DFT results

MACE-MPA-0 (machine-learned potential) predicts that AgCo3 (Pm-3m, #221) (remark: doubtful: the cell and its end members may not have kept one structure) has a mixing energy relative to Ag and Co in the Fm-3m structure of 367.7 meV atom⁻¹.